monoclinic LaYNb₂O₈ (C2, No. 5); GGA-PBEsol; lattice parameter a 7.118 angstrom; unit-cell parameter b 11.16 angstrom; unit cell dimension c 5.112 angstrom
CoCuAl (F-43m); GGA-PBE; lattice parameter a 5.547 angstrom; density ρ 5.817 g/cc; average nearest-neighbour interatomic distance 2.402 angstrom; minimum nearest-neighbour distance 2.402 angstrom